| compound | space group | case | method | remark | result |
|---|---|---|---|---|---|
| Ru(0001) slab with H adatoms in threefold fcc sites at full monolayer coverage | - | O atom (bonded to O, and to 2 Ru of the surface) of intact adsorbed O2, adsorption density 0.99 nm⁻² | PBEsol ΔSCF on r2SCAN+rVV10 geometries | not checked against measurements; at best metastable, as a reacted form is lower; a bond of the surface opens | O 1s binding energy shift relative to O bonded to 2 H in gas-phase H2O, with the work function of the adsorbate-free surface added -3.24 eV |
| rhombohedral Cu9S5 | - | r²SCAN geometry | LAK | - | resistivity–mean free path product for transport along a, constant-λ approximation 23.8 ×10⁻¹⁶ Ω m²; ρ₀λ product along c (constant mean free path approximation) 71.8 ×10⁻¹⁶ Ω m²; ρλ (constant λ, from direction-averaged σ) 30.6 ×10⁻¹⁶ Ω m² |
| amorphous In-Ga-Zn oxide (In:Ga:Zn = 3:2:1) | - | In atom (bonded to 5 O at 2.07 to 2.18 Å) (the higher in coupling of 2 such), defect-free, quenched sample 1 | HSE06 on r2SCAN geometries | such values missed their lab check, which had only other elements; a learned potential made the glass | C_Q (e²qQ/h) of ¹¹⁵In 341 MHz |
| zinc-blende AlP | F-43m | As on P's site, neutral | r2SCAN | - | diagonal element of the isotropic on-site force-constant matrix of As 12.1 eV/Å² |
| low-density a-InGaZnO4 model with ρ = 4.75 g·cm⁻³ | - | O atom (bonded to 2 In and 1 Ga; 2.84 Å from the defect) at an O vacancy holding one H (charge -1; as H on metal; the missing O was bonded to 2 Ga and 1 Zn; nearest metals Zn at 1.7 Å, Ga at 1.7 Å, Ga at 2.9 Å, Ga at 3.5 Å and In at 3.8 Å) | HSE06 on r2SCAN geometries | such values missed their lab check; a learned potential made the glass; metals trap two of the electrons, and in HSE06 such forms are almost never as stable as charge +1 | NQCC C_Q for ¹⁷O 5.76 MHz |
| methylated amorphous SiO2 (a model of SiOCH), with 2.8 Si-CH3 and 1.4 OH per nm² | - | MoOCl4 adsorbed, 1.45 nm² cell | rev-vdW-DF2//r2SCAN+rVV10 | not checked against measurements; one patch of a glass that a learned potential made; the slab may have a lower form | molecular E_ads, negative for exothermic adsorption -0.66 eV |
| Rh adatom on free-standing 1L 1H-MoTe2 with one top-face Te atom exchanged for O | - | - | r2SCAN+rVV10 | not checked against measurements; a trap on the path costs more to leave; from below, a trap on the path costs more to leave | through-sheet diffusion barrier from above, starting at the landing site 0.52 eV; energy barrier for penetration through the sheet from below, measured from the landing site 0.60 eV |
| amorphous Ga2O3 | - | O atom (bonded to 3 Ga; 3.52 Å from the defect) at interstitial H (charge -1; as H on metal; nearest metals Ga at 1.5 Å, Ga at 2.7 Å, Ga at 2.9 Å, Ga at 3.1 Å and Ga at 3.4 Å) | HSE06 on r2SCAN geometries | such values missed their lab check; a learned potential made the glass; usually not the lowest form at this charge | NQCC C_Q for ¹⁷O 5.22 MHz |
| gas-phase ligand-exchange TS for SiH2I2 + Zn(C2H5)2 → SiH2ICH2CH3 + Zn(C2H5)I | - | singlet pathway | ωB97X-D3(BJ) | - | interatomic distance R(Zn-I) of the incipient bond 2.82 Å; BO_Mayer(Zn–I) of the forming bond 0.30 |
| dipolar dissociation (DD) channel e⁻ + InH2Br → H⁻ + [InHBr]⁺ + e⁻ (gas phase) | - | - | r2SCAN-D4//ωB97X-D3(BJ) | not checked against measurements | E_th (thermochemical, 0 K) 9.46 eV |
| Br atom adsorbed on the clean Mo(110) surface | - | 0.89/nm² coverage | rev-vdW-DF2 | the same calculation in r2SCAN+rVV10 missed its lab check | ΔE_ads (negative means binding) -4.06 eV; adsorption energy E_ads, with ½ E(Br2) as the adsorbate reference -2.82 eV |
| bare Cu(111) surface versus a methylated amorphous SiO2 surface used to model SiOCH, with 2.8 Si-CH3 and 1.4 OH per nm² | - | initial uptake of bis(ethylcyclopentadienyl)ruthenium after the inhibitor trichloro(propyl)silane (100 Pa; a layer with a one-molecule gap in each cell wherever it stays), partial pressure of the precursor: 10 Pa | transition-state theory on optB88-vdW//r2SCAN+rVV10 (no better than guessing on published processes) | r2SCAN+rVV10 missed its lab check on sticking probabilities; first steps on ideal surfaces, not a film's selectivity; one patch of a glass that a learned potential made; the limits are for a further step that takes 1 s or no time; the slab may have a lower form; this approach missed its lab check on selectivity; uptake on Cu(111) may be too high; uptake on SiOCH may be too high | lower limit of the common logarithm of the Cu(111)-to-SiOCH uptake-rate ratio at 150 °C 9.4; lower limit of the common logarithm of the Cu(111)-to-SiOCH uptake-rate ratio at 250 °C 9.8; lower limit of the common logarithm of the Cu(111)-to-SiOCH uptake-rate ratio at 350 °C 7.6; upper estimate of log10 of the uptake rate on Cu(111) relative to SiOCH at 150 °C 18.1; upper estimate of log10 of the uptake rate on Cu(111) relative to SiOCH at 250 °C 13.2; upper estimate of log10 of the uptake rate on Cu(111) relative to SiOCH at 350 °C 10.4 |